## TS1 in water for F⁻ breaking the Si-N bond of the silicon nitride model cluster Si(OH)3-NH2, 6 further explicit waters, etchant at 1 mol/L, associative path; at this point: Si-F forms
B3LYP-D4/C-PCM results
r(Si–N_leaving): 1.895 Å
magnitude of the imaginary frequency ν‡: 187 cm^-1
bond-forming Si–F distance: 2.327 Å
forming bond–leaving group bond angle: 168 deg

## third transition state in the aqueous cleavage of the Si-N bond of Si(NHSiH3)2(NH2)-NH2 (a cluster model of silicon nitride) by HO2⁻ (keeping its O-O bond), 3 further explicit waters, etchant at 1 mol/L, associative path; at this point: Si-N breaks
B3LYP-D4/C-PCM results
r(Si–N_leaving): 2.494 Å
magnitude of the imaginary frequency ν‡: 128 cm^-1